Calculated properties

r2SCAN ΔSCF on r2SCAN+rVV10 geometries gives a surface Mo atom (bonded to O and 10 Mo, and to S of the adsorbate; 1.1 Å below the adsorbate-free surface's top heavy atom) beside intact adsorbed HexSH on O-covered Mo(110) (0.50 ML, threefold sites, 2×1) (0.89 nm⁻² coverage) (remark: its lab check passed, but had no case like this; at best metastable, as a reacted form is lower) a core-level Mo 3d5/2 binding energy (from the Fermi level, calibrated to one measured line) of 228.12 eV, a core-level Mo 3d5/2 binding-energy shift (relative to the substrate's own line) of 0.22 eV, an initial-state part of the Mo 3d5/2 shift (relative to the substrate's own line) of 0.34 eV and a final-state (screening) part of the Mo 3d5/2 shift (relative to the substrate's own line) of -0.12 eV.